HSE06 hybrid DFT predicts that the Zr_Si defect near the orthorhombic Hf$_{0.5}$Zr$_{0.5}$O$_{2}$(100)/amorphous SiO$_{2}$ interface (z = 1.5 Å into a-SiO$_{2}$ (z = 0 at interface 1), bonding neighbors: 4 O) (remark: one site in one model; this method missed its lab check) has an optical charge transition level from -1 to 0 with respect to the VBM of orthorhombic-phase Hf$_{0.5}$Zr$_{0.5}$O$_{2}$, positive upward of 4.35 eV, a relaxation energy after the vertical transition from charge -1 to 0 of 1.01 eV and a ΔQ between the relaxed geometries of charge states 0 and -1 of 2.6 amu^½ Å.

HSE06 hybrid DFT predicts that an O vacancy near the interface of orthorhombic Hf0.5Zr0.5O2(100) on amorphous Al2O3 (0.1 Å into the amorphous Al2O3 from interface 2, at a site bonded to 2 Al + 1 Hf + 1 Zr) (remark: one site in one model; a metastable level; this method missed its lab check; includes rebonding) has an optical charge transition level from +1 to 0 with respect to the VBM of orthorhombic-phase Hf$_{0.5}$Zr$_{0.5}$O$_{2}$, positive upward of 5.51 eV, a relaxation energy after the vertical transition from charge +1 to 0 of 1.46 eV, an optical charge transition level from 0 to +1 with respect to the VBM of orthorhombic-phase Hf$_{0.5}$Zr$_{0.5}$O$_{2}$, positive upward of 2.29 eV, a relaxation energy after the vertical transition from charge 0 to +1 of 1.77 eV and a ΔQ between the relaxed geometries of charge states +1 and 0 of 5.7 amu^½ Å.